Computed values

Crystal; Space group; Case; Functional; Remark; Result
KNaTaNbO6; Pmmm; -2.4% (100) biaxial strain; PBEsol; -; calculated lowest direct band-gap energy E_dir 1.951 eV
Sc5Al2N7; R-3m; -2% uniaxial strain along [0001]; PBE; -; atomic volume 11 Å³/atom
Ba2HfZrO6 (barium hafnium zirconium oxide); P4/mmm; -; HSE06; -; calculated lowest direct band-gap energy E_dir 5.059 eV
ordered Cd0.5Zn0.5O; P3m1; +1.5% (0001) biaxial strain; LDA; -; atomic volume 14 Å³/atom
MgPbGe2N4; Cm; pressure: 5 GPa; HSE06@PBE; -; calculated lowest direct band-gap energy E_dir 2.395 eV
zinc metastannate; R32; pressure: 7.5 GPa; LDA+U; -; orientationally averaged effective hole mass (harmonic average) 1.703 m_e
SiTi; Fm-3m; -1% (001) biaxial strain; PBEsol; without LO-TO splitting; highest Γ-point phonon frequency 426 cm^-1
B6N5As; R32; -; r2SCAN+rVV10; -; orientationally averaged effective hole mass (harmonic average) 0.447 m_e
ZnBi2PbO6 (zinc bismuth lead oxide); R3; -; MACE-MPA-0 (machine-learned potential); -; bulk modulus B0 79 GPa
In5N2P2As; I-4m2; +1% biaxial strain in the (001) plane; PBEsol; -; "strain energy 1.225 meV per atom; direction-averaged in-plane stress σip (positive for tension) 0.957 GPa"
Ba2TiVS6 (barium titanium vanadium sulfide); P-3m1; +0.75% (0001) biaxial strain; PET-OMat-S (machine-learned potential); -; "strain energy 0.803 meV per atom; direction-averaged in-plane stress σip (positive for tension) 0.742 GPa"
GaAl2SbAs2; I-4m2; -; LDA; -; orientationally averaged effective hole mass (harmonic average) 0.158 m_e